At the r2SCAN+D3(BJ) level, monoclinic Zn2In4SeS7 (Pm, No. 6) (remark: doubtful: it includes the strain energy of another functional's geometry) shows an enthalpy of mixing ΔH_mix from the R3m end members ZnIn2S4 and ZnIn2Se4 of -1.347 meV per atom.